DFT results

An O atom (bonded to 2 In and 1 Ga; 2.92 Å from the defect) at an O vacancy (charge 0; the missing O was bonded to 4 In; nearest metals In at 1.8 Å, In at 2.0 Å, In at 2.4 Å, In at 2.6 Å and In at 3.3 Å) in amorphous In-Ga oxide (In:Ga = 3:1) was studied in r2SCAN (remark: such values missed their lab check; a learned potential made the glass; it may ionize in a larger cell), where its quadrupole coupling C_Q of ¹⁷O equals 4.23 MHz and its field-gradient asymmetry η equals 0.76.
An O atom (bonded to 1 Ga and 2 Zn; 2.74 Å from the defect) at an O vacancy with one H 4.1 Å away (charge -1; as H on metal; the missing O was bonded to 2 Ga and 1 Zn; the metals nearest to the vacant site are Zn at 1.3 Å, Ga at 1.4 Å, Ga at 2.5 Å, Ga at 3.3 Å and Ga at 3.7 Å) in amorphous Ga-Zn oxide (Ga:Zn = 2:1) was studied in HSE06 on r2SCAN geometries (remark: such values missed their lab check; a learned potential made the glass; metals trap two of the electrons; includes a lasting rearrangement of the glass), where its quadrupole coupling C_Q of ¹⁷O equals 5.18 MHz.
An O atom (bonded to 1 In and 4 Zn; to 4 Zn without the defect; 3.24 Å from the defect) at interstitial H (charge +1; as a hydroxyl; nearest metals Zn at 2.4 Å, Zn at 2.5 Å, In at 2.5 Å, Ga at 2.7 Å and In at 2.7 Å) in amorphous 2:1:3 indium-gallium-zinc oxide was studied in LAK on r2SCAN geometries (remark: such values missed their lab check; a learned potential made the glass; includes a lasting rearrangement of the glass; the sign means little, as η is near 1), where its quadrupole coupling C_Q of ¹⁷O equals 2.62 MHz.
An O atom (bonded to 2 Ga and 1 Zn at 1.85 to 1.97 Å) in amorphous Ga-Zn oxide (Ga:Zn = 1:2) (defect-free, quenched sample 6) was studied in HSE06 on r2SCAN geometries (remark: such values missed their lab check; a learned potential made the glass), where its quadrupole coupling C_Q of ¹⁷O equals 4.96 MHz.